Computed values

## tetragonal Sc8TeO3 (space group I4mm)
MACE-MPA-0 (machine-learned potential) results
second-order elastic constant C11: 121.9 GPa
second-order elastic constant C12: 63.96 GPa
second-order elastic constant C13: 47.66 GPa
second-order elastic constant C33: 113.0 GPa
second-order elastic constant C44: -36.37 GPa

## Ca2PI (space group P3m1)
DFT-PBEsol results
second-order elastic constant C11: 60.92 GPa
second-order elastic constant C12: 19.69 GPa
second-order elastic constant C13: 20.51 GPa
second-order elastic constant C33: 71.14 GPa
second-order elastic constant C44: -3.45 GPa

## trigonal Pd2Co4Fe2Mn (space group P3m1)
PET-OMat-S (machine-learned potential) results
second-order elastic constant C11: 184.3 GPa
second-order elastic constant C12: 44.55 GPa
second-order elastic constant C13: 92.05 GPa
second-order elastic constant C33: 285.0 GPa
second-order elastic constant C44: -13.57 GPa

## trigonal Al2AuPd (space group P-3m1)
DFT (r2SCAN) results
remark: doubtful: the cell is unstable against strain in DFT
second-order elastic constant C11: 109.7 GPa
second-order elastic constant C12: 129.0 GPa
second-order elastic constant C13: 109.2 GPa
second-order elastic constant C44: 60.73 GPa

## tetragonal Al2Ga2Sc (space group I4/mmm)
DFT (r2SCAN) results
second-order elastic constant C11: 100.4 GPa
second-order elastic constant C12: 94.80 GPa
second-order elastic constant C13: 58.57 GPa
second-order elastic constant C33: 148.2 GPa
second-order elastic constant C44: -8.09 GPa

## hexagonal BaRbAs (space group P-62m)
SevenNet-0 (machine-learned potential) results
second-order elastic constant C11: 20.90 GPa
second-order elastic constant C12: 22.95 GPa
second-order elastic constant C13: 12.63 GPa
second-order elastic constant C33: 45.90 GPa
second-order elastic constant C44: 7.32 GPa

## trigonal V3TaMo2C4 (space group P-3m1)
MACE-MPA-0 (machine-learned potential) results
second-order elastic constant C11: 292.1 GPa
second-order elastic constant C12: 81.41 GPa
second-order elastic constant C13: 104.5 GPa
second-order elastic constant C33: 352.1 GPa
second-order elastic constant C44: -1145 GPa

## tetragonal Al5FeCu4 (space group P4/mmm)
EAM (force field) results
second-order elastic constant C11: 50.94 GPa
second-order elastic constant C12: 76.27 GPa
second-order elastic constant C13: 78.54 GPa
second-order elastic constant C33: 85.51 GPa
second-order elastic constant C44: 49.97 GPa